optB88-vdW run on NaBaHgBi [F-43m], neutral Na vacancy, 32-atom cell, from the pure elements (remark: doubtful: it includes the strain energy of another functional's geometry) finished: formation energy E_f = 1.9 eV
SevenNet-l3i5+D3(BJ) (machine-learned potential) run on Lu4SiCCl4 [P2/m, no. 10] finished: compression modulus = 40 GPa
r²SCAN run on HfTe [P-6m2], (11-20) surface, 11.1 Å film finished: γ_surf = 1.1 J m⁻²
HSE run on ZrPtSi2 [Cmcm, no. 63], (0 0 1)-oriented surface, 9.8 Å thick film (remark: doubtful: it includes the strain energy of another functional's geometry) finished: γ_surf = 1.7 J m⁻²